Relaxed structures from a DFT study of Mn on Ga's site at the Ga core of the Lomer edge dislocation in GaAs (F-43m)

They can include metastable forms and reference structures, such as a clean host or a free molecule. Learned potentials proposed many of the starting structures, and made any amorphous part.

The defect in the dipole's cell (As280Ga279Mn, charge -1, net moment 5 μB), relaxed in r2SCAN:
560
Lattice="19.9079 -20.1493 -2.0116 19.9108 20.1493 1.9971 0 0 16.0337" pbc="T T T"
Ga 19.947 -18.002 -0.007
As 22.036 -16.573 -0.008
As 18.069 -16.513 -0.008
Ga 24.428 -12.291 -0.009
Ga 20.438 -12.249 -0.008
Ga 16.545 -12.14 -0.006
Ga 12.631 -11.976 -0.005
As 26.515 -10.895 -0.01
As 18.53 -10.751 -0.006
As 22.452 -10.811 -0.009
As 10.616 -10.671 -0.004
As 14.638 -10.677 -0.006
Ga 8.631 -6.668 -0.003
Ga 12.596 -6.669 -0.004
Ga 16.49 -6.555 -0.005
Ga 20.362 -6.471 -0.008
Ga 24.376 -6.471 -0.01
Ga 28.468 -6.384 -0.011
Ga 32.584 -6.381 -0.012
As 10.614 -5.358 -0.001
As 6.725 -5.219 -0.001
As 14.497 -5.213 -0.003
As 18.35 -5.031 -0.007
As 22.316 -5.027 -0.009
As 26.356 -4.977 -0.01
As 34.695 -4.975 -0.012
As 30.525 -4.857 -0.011
Ga 9.353 -1.215 -0.017
Ga 11.798 -1.21 0
Ga 5.561 -0.822 -0.021
Ga 15.662 -0.807 -0.007
Ga 1.547 -0.736 0.001
Ga 19.687 -0.739 -0.008
Ga 23.726 -0.699 -0.009
Ga 37.325 -0.696 -0.014
Ga 27.818 -0.622 -0.011
Ga 33.234 -0.621 -0.012
As 19.551 -19.406 1.996
Ga 18.291 -15.095 1.996
Ga 22.257 -15.144 1.991
As 20.327 -13.673 1.996
As 24.344 -13.736 1.999
As 16.475 -13.518 1.998
Ga 18.527 -9.356 1.997
Ga 22.451 -9.366 1.995
Ga 26.5 -9.404 1.992
Ga 10.615 -9.326 2
Ga 14.626 -9.33 1.998
As 8.606 -8.012 2.001
As 12.624 -8.014 1.999
As 16.575 -7.927 1.998
As 20.468 -7.896 1.996
As 24.464 -7.932 1.994
As 28.512 -7.881 1.993
Ga 10.608 -4.018 2
Ga 6.839 -3.849 2.001
Ga 14.37 -3.844 1.999
Ga 18.149 -3.615 1.997
Ga 22.126 -3.594 1.995
Ga 26.219 -3.522 1.994
Ga 34.833 -3.519 1.992
Ga 30.527 -3.363 1.993
As 8.787 -2.503 2
As 12.423 -2.492 2
As 5.114 -2.203 2.003
As 16.102 -2.203 1.997
As 20.045 -2.146 1.996
As 24.057 -2.118 1.995
As 36.992 -2.117 1.991
As 28.222 -2.025 1.994
As 32.828 -2.024 1.992
Mn 8.357 1.964 2.002
Ga 13.076 1.962 1.998
Ga 4.069 2.117 2.004
Ga 17.197 2.105 1.996
Ga 21.2 2.147 1.996
Ga 25.133 2.205 1.996
Ga 35.921 2.207 1.99
Ga 28.793 2.681 1.993
Ga 32.259 2.681 1.992
As 10.757 3.14 2
As 6.248 3.421 2.002
As 15.036 3.477 1.998
As 19.115 3.586 1.997
As 23.075 3.637 1.996
As 26.772 3.933 1.994
As 34.28 3.933 1.992
As 30.526 4.278 1.993
Ga 8.606 7.695 2.001
Ga 12.647 7.723 1.999
Ga 16.718 7.868 1.998
Ga 20.707 7.901 1.997
Ga 24.6 8.01 1.995
Ga 28.512 8.173 1.994
As 10.619 9.237 2
As 14.64 9.273 1.999
As 18.694 9.339 1.998
As 22.613 9.397 1.996
As 26.505 9.473 1.995
Ga 24.645 13.59 1.995
Ga 16.77 13.684 1.999
Ga 20.777 13.677 1.998
As 18.826 15.125 1.998
As 22.785 15.114 1.998
Ga 19.95 -18.004 3.999
As 22.04 -16.567 3.998
As 18.072 -16.512 4.001
Ga 24.427 -12.285 3.998
Ga 20.438 -12.249 4
Ga 16.544 -12.14 4.002
Ga 12.631 -11.976 4.003
As 26.514 -10.893 3.996
As 18.53 -10.751 4.002
As 22.45 -10.809 4.001
As 10.616 -10.671 4.004
As 14.638 -10.676 4.002
Ga 8.631 -6.668 4.005
Ga 12.596 -6.669 4.002
Ga 16.49 -6.555 4.001
Ga 20.362 -6.471 4
Ga 24.376 -6.472 3.998
Ga 28.468 -6.384 3.997
Ga 32.584 -6.381 3.997
As 10.614 -5.358 4.002
As 6.725 -5.219 4.003
As 14.497 -5.213 4.001
As 18.351 -5.031 4
As 22.317 -5.027 3.999
As 26.356 -4.977 3.998
As 34.694 -4.975 3.996
As 30.525 -4.857 3.997
Ga 9.353 -1.214 4.016
Ga 11.798 -1.209 4
Ga 5.56 -0.822 4.026
Ga 15.661 -0.807 4.001
Ga 1.547 -0.736 4.007
Ga 19.687 -0.739 4.001
Ga 23.726 -0.699 3.999
Ga 37.325 -0.696 3.995
Ga 27.818 -0.622 3.998
Ga 33.234 -0.621 3.996
As 7.687 0.528 3.98
As 13.476 0.543 3.993
As 3.673 0.691 4.001
As 17.554 0.696 4
As 21.587 0.744 4
As 25.623 0.816 4
As 35.428 0.818 3.994
As 29.282 1.343 3.998
As 31.77 1.343 3.996
Ga 10.675 4.635 3.994
Ga 6.384 4.883 3.97
Ga 14.848 4.915 4.004
Ga 18.893 5.009 4.001
Ga 22.855 5.054 4
Ga 26.682 5.307 3.998
Ga 34.372 5.307 3.996
Ga 30.527 5.579 3.997
As 8.59 6.186 3.997
As 12.68 6.236 4.013
As 16.809 6.418 4.005
As 20.82 6.478 4.002
As 24.669 6.632 3.999
As 28.518 6.838 3.998
As 32.536 6.839 3.996
Ga 10.62 10.74 4.004
Ga 14.649 10.759 4.004
Ga 18.692 10.785 4.003
Ga 22.614 10.792 4
Ga 26.516 10.82 3.999
As 16.683 12.224 4.003
As 24.565 12.219 3.999
As 12.632 12.272 4.004
As 20.673 12.252 4.001
Ga 22.99 16.533 4.001
Ga 19.018 16.559 4.002
As 21.094 18.004 4.001
As 19.553 -19.405 6.005
Ga 18.291 -15.096 6.005
Ga 22.257 -15.144 6.002
As 20.328 -13.672 6.005
As 24.345 -13.739 6.002
As 16.476 -13.518 6.006
Ga 18.526 -9.356 6.005
Ga 22.45 -9.365 6.004
Ga 26.501 -9.403 6
Ga 10.616 -9.327 6.008
Ga 14.626 -9.329 6.006
As 8.607 -8.013 6.008
As 12.624 -8.013 6.006
As 16.575 -7.927 6.005
As 20.467 -7.895 6.005
As 24.464 -7.932 6.002
As 28.511 -7.88 6.002
Ga 10.618 -4.03 6.009
Ga 6.84 -3.862 6.012
Ga 14.376 -3.85 6.005
Ga 18.152 -3.617 6.004
Ga 22.127 -3.595 6.004
Ga 26.219 -3.522 6.002
Ga 34.832 -3.519 6
Ga 30.526 -3.363 6.001
As 8.792 -2.525 6.012
As 12.431 -2.498 5.999
As 5.106 -2.224 6.016
As 16.105 -2.205 6.003
As 20.047 -2.146 6.005
As 24.057 -2.118 6.004
As 36.991 -2.117 5.999
As 28.222 -2.025 6.002
As 32.828 -2.024 6
Ga 8.131 1.85 5.989
Ga 13.035 1.918 6
Ga 4.051 2.093 6.004
Ga 17.177 2.101 6.004
Ga 21.191 2.146 6.004
Ga 25.129 2.205 6.004
Ga 35.923 2.207 5.998
Ga 28.792 2.681 6.002
Ga 32.259 2.681 6
As 10.615 3.096 5.996
As 6.231 3.463 6.002
As 14.993 3.466 6.006
As 19.099 3.584 6.005
As 23.069 3.637 6.005
As 26.77 3.932 6.002
As 34.281 3.933 6
As 30.526 4.278 6.001
Ga 8.603 7.695 5.996
Ga 12.648 7.727 6.013
Ga 16.717 7.869 6.009
Ga 20.706 7.902 6.005
Ga 24.599 8.01 6.003
Ga 28.512 8.173 6.002
As 10.617 9.236 6.008
As 14.641 9.274 6.012
As 18.694 9.34 6.008
As 22.613 9.397 6.004
As 26.505 9.473 6.003
Ga 24.645 13.59 6.003
Ga 16.769 13.684 6.008
Ga 20.777 13.677 6.005
As 18.825 15.125 6.006
As 22.785 15.114 6.003
Ga 19.951 -18.004 8.01
As 22.043 -16.566 8.008
As 18.073 -16.512 8.009
Ga 24.429 -12.289 8.007
Ga 20.438 -12.248 8.009
Ga 16.545 -12.14 8.01
Ga 12.631 -11.976 8.011
As 26.512 -10.891 8.006
As 18.53 -10.75 8.01
As 22.452 -10.812 8.007
As 10.616 -10.671 8.012
As 14.639 -10.677 8.01
Ga 8.634 -6.672 8.014
Ga 12.6 -6.674 8.012
Ga 16.492 -6.557 8.01
Ga 20.362 -6.471 8.008
Ga 24.377 -6.472 8.007
Ga 28.468 -6.383 8.006
Ga 32.583 -6.381 8.005
As 10.619 -5.363 8.013
As 6.725 -5.227 8.014
As 14.5 -5.216 8.009
As 18.351 -5.031 8.009
As 22.317 -5.028 8.008
As 26.356 -4.977 8.006
As 34.693 -4.975 8.004
As 30.524 -4.857 8.005
Ga 9.388 -1.243 8.011
Ga 11.824 -1.233 8.011
Ga 5.545 -0.831 8.016
Ga 15.669 -0.816 8.009
Ga 1.542 -0.743 8.015
Ga 19.687 -0.74 8.009
Ga 23.726 -0.699 8.008
Ga 37.325 -0.697 8.003
Ga 27.818 -0.622 8.006
Ga 33.234 -0.621 8.004
As 7.736 0.52 8.026
As 13.476 0.534 8.006
As 3.672 0.693 8.014
As 17.552 0.697 8.009
As 21.585 0.745 8.008
As 25.622 0.817 8.008
As 35.429 0.818 8.003
As 29.282 1.343 8.006
As 31.77 1.344 8.005
Ga 10.618 4.616 8
Ga 6.398 4.898 8.007
Ga 14.831 4.909 8.009
Ga 18.885 5.008 8.009
Ga 22.852 5.054 8.009
Ga 26.68 5.307 8.007
Ga 34.373 5.307 8.004
Ga 30.527 5.578 8.005
As 8.582 6.202 8.01
As 12.652 6.212 8.01
As 16.796 6.412 8.011
As 20.815 6.476 8.009
As 24.666 6.631 8.007
As 28.517 6.838 8.006
As 32.536 6.838 8.004
Ga 10.617 10.739 8.011
Ga 14.648 10.76 8.015
Ga 18.691 10.785 8.011
Ga 22.613 10.792 8.008
Ga 26.516 10.82 8.007
As 16.682 12.224 8.013
As 24.564 12.218 8.006
As 12.63 12.271 8.013
As 20.672 12.251 8.009
Ga 22.978 16.52 8.013
Ga 19.016 16.558 8.01
As 21.092 18.002 8.007
As 19.553 -19.405 10.014
Ga 18.291 -15.095 10.014
Ga 22.257 -15.144 10.015
As 20.327 -13.672 10.013
As 24.345 -13.739 10.013
As 16.476 -13.517 10.015
Ga 18.527 -9.356 10.014
Ga 22.45 -9.365 10.011
Ga 26.501 -9.404 10.013
Ga 10.617 -9.329 10.017
Ga 14.628 -9.332 10.015
As 8.608 -8.015 10.018
As 12.627 -8.017 10.016
As 16.575 -7.927 10.015
As 20.468 -7.895 10.012
As 24.465 -7.933 10.011
As 28.511 -7.88 10.01
Ga 10.617 -4.03 10.017
Ga 6.842 -3.866 10.018
Ga 14.381 -3.857 10.016
Ga 18.154 -3.619 10.014
Ga 22.127 -3.596 10.012
Ga 26.219 -3.522 10.011
Ga 34.832 -3.52 10.009
Ga 30.526 -3.363 10.01
As 8.79 -2.519 10.016
As 12.435 -2.506 10.017
As 5.113 -2.221 10.02
As 16.106 -2.207 10.014
As 20.046 -2.146 10.013
As 24.057 -2.118 10.012
As 36.992 -2.117 10.007
As 28.222 -2.024 10.011
As 32.828 -2.024 10.009
Ga 8.175 1.901 10.018
Ga 13.043 1.908 10.015
Ga 4.052 2.092 10.021
Ga 17.176 2.1 10.013
Ga 21.19 2.147 10.013
Ga 25.128 2.206 10.012
Ga 35.924 2.207 10.007
Ga 28.792 2.681 10.01
Ga 32.26 2.682 10.009
As 10.615 3.104 10.017
As 6.236 3.465 10.019
As 14.99 3.467 10.015
As 19.097 3.584 10.014
As 23.068 3.637 10.013
As 26.77 3.933 10.011
As 34.282 3.933 10.009
As 30.526 4.278 10.01
Ga 8.601 7.703 10.017
Ga 12.635 7.711 10.016
Ga 16.711 7.865 10.014
Ga 20.703 7.9 10.013
Ga 24.598 8.009 10.011
Ga 28.512 8.173 10.01
As 10.616 9.236 10.017
As 14.631 9.266 10.016
As 18.689 9.337 10.014
As 22.611 9.396 10.011
As 26.505 9.472 10.011
Ga 24.644 13.585 10.012
Ga 16.769 13.685 10.016
Ga 20.773 13.673 10.015
As 18.825 15.125 10.014
As 22.782 15.107 10.015
Ga 19.95 -18.003 12.02
As 22.04 -16.567 12.019
As 18.072 -16.512 12.018
Ga 24.427 -12.285 12.018
Ga 20.438 -12.248 12.018
Ga 16.545 -12.14 12.019
Ga 12.631 -11.976 12.02
As 26.514 -10.893 12.017
As 18.53 -10.75 12.018
As 22.45 -10.809 12.014
As 10.616 -10.671 12.022
As 14.638 -10.677 12.02
Ga 8.634 -6.672 12.022
Ga 12.6 -6.674 12.019
Ga 16.493 -6.557 12.02
Ga 20.363 -6.472 12.017
Ga 24.376 -6.472 12.016
Ga 28.468 -6.384 12.015
Ga 32.584 -6.381 12.013
As 10.619 -5.363 12.02
As 6.725 -5.228 12.021
As 14.5 -5.216 12.023
As 18.352 -5.032 12.018
As 22.317 -5.027 12.017
As 26.356 -4.978 12.015
As 34.694 -4.976 12.013
As 30.525 -4.857 12.014
Ga 9.388 -1.244 12.022
Ga 11.824 -1.233 12.023
Ga 5.545 -0.831 12.022
Ga 15.668 -0.816 12.02
Ga 1.542 -0.743 12.026
Ga 19.687 -0.74 12.018
Ga 23.726 -0.699 12.016
Ga 37.325 -0.697 12.012
Ga 27.818 -0.622 12.015
Ga 33.234 -0.621 12.013
As 7.737 0.52 12.011
As 13.476 0.535 12.024
As 3.673 0.693 12.027
As 17.552 0.697 12.018
As 21.585 0.745 12.017
As 25.622 0.817 12.017
As 35.429 0.818 12.011
As 29.282 1.343 12.014
As 31.77 1.344 12.013
Ga 10.618 4.616 12.034
Ga 6.398 4.898 12.031
Ga 14.831 4.909 12.021
Ga 18.885 5.008 12.018
Ga 22.852 5.054 12.017
Ga 26.681 5.307 12.015
Ga 34.373 5.307 12.013
Ga 30.527 5.579 12.014
As 8.582 6.202 12.025
As 12.652 6.212 12.022
As 16.796 6.412 12.019
As 20.815 6.477 12.017
As 24.666 6.631 12.016
As 28.517 6.838 12.015
As 32.536 6.839 12.013
Ga 10.617 10.739 12.022
Ga 14.648 10.759 12.017
Ga 18.689 10.782 12.018
Ga 22.612 10.789 12.016
Ga 26.517 10.818 12.015
As 16.681 12.224 12.018
As 20.67 12.248 12.017
As 24.563 12.214 12.016
As 12.63 12.271 12.02
Ga 22.979 16.52 12.018
Ga 19.015 16.556 12.019
As 21.092 18.001 12.018
As 19.551 -19.406 14.023
Ga 18.291 -15.095 14.023
Ga 22.257 -15.143 14.026
As 20.327 -13.672 14.021
As 24.344 -13.736 14.016
As 16.476 -13.518 14.023
Ga 18.527 -9.356 14.023
Ga 22.451 -9.366 14.021
Ga 26.5 -9.404 14.021
Ga 10.616 -9.327 14.026
Ga 14.626 -9.33 14.024
As 8.607 -8.013 14.027
As 12.624 -8.013 14.026
As 16.575 -7.927 14.025
As 20.468 -7.896 14.022
As 24.464 -7.932 14.02
As 28.512 -7.881 14.019
Ga 10.618 -4.03 14.025
Ga 6.839 -3.863 14.023
Ga 14.376 -3.85 14.027
Ga 18.152 -3.618 14.022
Ga 22.127 -3.595 14.02
Ga 26.22 -3.522 14.019
Ga 34.832 -3.52 14.017
Ga 30.527 -3.363 14.018
As 8.792 -2.526 14.021
As 12.431 -2.498 14.035
As 5.106 -2.224 14.023
As 16.105 -2.205 14.025
As 20.046 -2.146 14.022
As 24.057 -2.118 14.02
As 36.991 -2.117 14.016
As 28.222 -2.025 14.019
As 32.828 -2.024 14.017
Ga 8.132 1.85 14.048
Ga 13.035 1.918 14.03
Ga 4.051 2.094 14.037
Ga 17.177 2.101 14.023
Ga 21.192 2.146 14.021
Ga 25.129 2.206 14.021
Ga 35.923 2.207 14.016
Ga 28.792 2.681 14.019
Ga 32.259 2.681 14.018
As 10.614 3.096 14.038
As 6.231 3.463 14.035
As 14.993 3.466 14.024
As 19.099 3.584 14.022
As 23.069 3.637 14.021
As 26.77 3.933 14.019
As 34.281 3.933 14.017
As 30.526 4.278 14.018
Ga 8.603 7.696 14.039
Ga 12.648 7.727 14.019
Ga 16.717 7.868 14.021
Ga 20.706 7.901 14.021
Ga 24.599 8.009 14.02
Ga 28.513 8.173 14.019
As 10.617 9.236 14.026
As 14.64 9.274 14.02
As 18.693 9.339 14.022
As 22.613 9.396 14.021
As 26.505 9.472 14.02
Ga 24.643 13.584 14.019
Ga 16.768 13.683 14.023
Ga 20.773 13.672 14.021
As 18.824 15.124 14.023
As 22.782 15.106 14.02
As 13.476 0.542 16.037
As 3.674 0.691 16.04
As 17.554 0.696 16.026
As 21.587 0.744 16.025
As 25.623 0.816 16.025
As 35.428 0.818 16.019
As 29.282 1.343 16.023
As 31.77 1.343 16.022
Ga 10.675 4.635 16.04
Ga 14.848 4.915 16.026
Ga 18.893 5.009 16.026
Ga 22.855 5.054 16.026
Ga 26.682 5.307 16.024
Ga 34.372 5.307 16.021
Ga 30.527 5.578 16.022
As 8.59 6.186 16.038
As 12.681 6.236 16.019
As 16.809 6.417 16.025
As 20.82 6.478 16.026
As 24.669 6.632 16.024
As 28.518 6.838 16.023
As 32.536 6.839 16.021
Ga 10.62 10.74 16.03
Ga 14.649 10.759 16.028
Ga 18.692 10.784 16.027
Ga 22.614 10.791 16.025
Ga 26.517 10.82 16.024
As 16.682 12.224 16.028
As 24.564 12.218 16.025
As 12.632 12.272 16.029
As 20.672 12.251 16.027
Ga 22.978 16.52 16.022
Ga 19.015 16.557 16.027
As 21.092 18.002 16.028
As 7.688 0.528 16.058
Ga 6.385 4.883 16.068
